Task: estimate the PBE result for ordered Sn₀.₅Si₀.₅O₂(010) (space group Cmmm, No. 65) (12.9 Å film).
Answer: ionization energy 7.22 eV

Task: estimate the r2SCAN+rVV10 result for a substitutional arsenic impurity at the selenium site (As_Se) (site 4 of 4) in Mo₄S₃Se₄Te (space group Pm, No. 6) (1 in 8) (remark: doubtful: it includes the strain energy of another functional's geometry).
Answer: substitutional energy 1.48 eV

Task: estimate the PBEsol result for CGeSi₂ (space group R3m, No. 160).
Answer: atomic volume 14.7 A^3/atom

Q: What does PBE give for a neutral H interstitial in WO3 (space group Pm-3m) (32-atom cell, O-rich)?
A: The formation energy E_f is 2.48 eV.

Task: estimate the MACE-MPA-0+D3(BJ) (machine-learned potential) result for As₂Br₂SSe (space group P2₁/m, No. 11) (remark: doubtful: it relaxed to a cell whose proportions differ from the given one's by over 8%).
Answer: atomic volume 27.5 A^3/atom

Task: estimate the PBEsol result for the (11-20) surface of InGaAsSb (space group P3m1) (4.3 Å film).
Answer: ionization energy 5.22 eV

Task: estimate the MACE-MPA-0 (machine-learned potential) result for the neutral tellurium vacancy (V_Te) (3-fold site) in ordered Sb₂S₁.₅Te₁.₅ (space group P1̄, No. 2) (30-atom cell, from the pure elements).
Answer: formation energy E_f 1.11 eV

Task: estimate the rVV10 result for a sheet of β-MgCl2 (space group P-3m1) (2 layers).
Answer: cleaving energy 0.23 J/m²

Task: estimate the PET-MAD-S 1.6 (machine-learned potential) result for the neutral nitrogen vacancy (V_N) (6-fold site) in BrN₃SnTi₂ (space group P4/mmm, No. 123) (28-atom cell, from the pure elements).
Answer: formation energy E_f 1.87 eV

Q: What does PBE+D3 give for AsGa₃N₂(100) (space group I4̄m2, No. 119) (3.5 Å film) (remark: doubtful: it includes the strain energy of another functional's geometry)?
A: The surface energy σ is 0.64 J/m².

Task: estimate the PBE+D3(BJ) result for a substitutional arsenic impurity at the selenium site (As_Se) (site 1 of 3) in ordered GaTe₀.₂₅Se₀.₇₅ (space group P3m1, No. 156) (under +2.4% of biaxial strain in the (0001) plane, 1 in 12).
Answer: a 3.949 Å, lattice parameter c 15.46 Å, average distance from the dopant site to its 3 nearest neighbors 2.457 Å and volume change per atom -1.109 %

Task: estimate the PBEsol result for GeSi₇Ti₂V₂ (space group C2, No. 5).
Answer: DOS near EF (about ±0.4 eV) 0.375 states/eV per atom

Task: estimate the r2SCAN result for HfN₃Zr₂(101̄0) (space group P3̄m1, No. 164) (5.6 Å film).
Answer: work function 3.76 eV

Q: What does r2SCAN give for HgSeTeZn (space group P3m1, No. 156)?
A: The a is 4.339 Å, the lattice parameter c is 7.116 Å, the ρ_calc is 6.764 g/cm3, the mean nearest-neighbour distance is 2.562 Å and the smallest interatomic separation is 2.451 Å.

Task: estimate the r2SCAN+D3(BJ) result for neutral interstitial sulfur (Sᵢ) in MoS₅TeW₂ (space group Cm, No. 8) (27-atom cell).
Answer: largest host-atom relaxation distance 1.549 Å

Q: What does Stillinger-Weber (force field) give for ordered ZnTe₀.₅Se₀.₅ (space group P4̄m2, No. 115)?
A: The ΔE_mix vs. F4̄3m ZnSe and F4̄3m ZnTe is 16.90 meV per atom.

Q: What does revPBE give for CoMoSi(100) (space group Pnma, No. 62) (12.1 Å film)?
A: The work function is 4.68 eV.

Q: What does optB88-vdW give for C₂IrY(010) (space group Amm2, No. 38) (11.6 Å film)?
A: The surface energy σ is 2.24 J/m².

Q: What does PBE give for germania (space group P6₃/mmc, No. 194)?
A: The ρ_calc is 2.708 g/cm3, the mean nearest-neighbour distance is 1.733 Å, the a is 5.661 Å, the lattice parameter c is 9.244 Å and the mean nearest-neighbour (NN) distance of germanium for a coordination number of 4 is 1.733 Å.
In the lab, GeO2 (amorphous, glass) shows a density of 3.65 g/cm³.

Q: What does PBE give for a substitutional silicon impurity at the germanium site (Si_Ge) (next to 4 Ce, 1 Ge, 2 Lu and 2 Mg) in CeGe₂LuMg (space group Cmmm, No. 65) (25% Si)?
A: The DOS near EF (about ±0.4 eV) is 1.232 states/eV per atom, the spin polarization ratio near the Fermi energy is 44.28 %, the net spin magnetic moment per cell is 1.027 μ_B and the maximum site-projected spin moment is 0.443 μ_B.

Q: What does PBE give for AlAsBa₂(010) (space group Amm2, No. 38) (10.2 Å film)?
A: The DOS near EF (about ±0.2 eV) is 0.901 states/eV per atom.

Q: What does PBE give for a substitutional bismuth impurity at the selenium site (Bi_Se) in cubic palladium diselenide (1 in 16)?
A: The DOS near EF (about ±0.4 eV) is 0.567 states/eV per atom.

Task: estimate the PBEsol result for CdSe₃TeZn₃ (space group R3m, No. 160).
Answer: atomic volume 25.0 A^3/atom

Task: estimate the HSE06@PBE result for ordered Rb₀.₅Na₀.₅F (space group P4/mmm, No. 123).
Answer: calculated Eg 6.84 eV